Computed values

4H-SiC (P63mc) with Ti on 1.56% of the C sites (7.6×10²⁰ cm⁻³), periodic array of neutral dopants, site beside 4 Si (quasi-cubic), at the undoped r2SCAN lattice, site symmetry m, no spin-orbit coupling / r²SCAN (remark: not checked against measurements) / mean energy of the Ti d level in the conduction band (above the valence band edge) 2.84 eV / bottom of the Ti d level in the conduction band (above the valence band edge) 2.66 eV / top of the Ti d level in the conduction band (above the valence band edge) 3.36 eV / filling of the Ti d level in the conduction band 0.0 % / share on Ti of the Ti d level in the conduction band 49 %